DFT results

Calculations on a neutral zinc vacancy (site 3 of 3) in trigonal In$_2$Zn$_3$S$_6$ (P3m1) (supercell size: 33 atoms, reference: pure elements) with LDA (remark: doubtful: it includes the strain energy of another functional's geometry) yield an energy of formation of 2.3 eV. Calculations on a neutral tantalum vacancy in tetragonal FeTaSb (I-4m2) (biaxially strained by -0.5% in the (001) plane (ordered-cell indices), supercell of 24 atoms, chemical potentials of the pure elements) with PBEsol yield an energy of formation of 3.3 eV. With PBEsol, we obtain for a neutral copper-on-silver antisite defect in trigonal CuAgI$_2$ (P3m1) (supercell size: 36 atoms, reference: pure elements) an energy of formation of 0.1 eV. Calculations on a neutral Mo-on-Se antisite (next to 3 Mo) in WMoSe4 (P-6m2) (24-atom cell, from the pure elements) with rev-vdW-DF2 yield an energy of formation of 5.0 eV.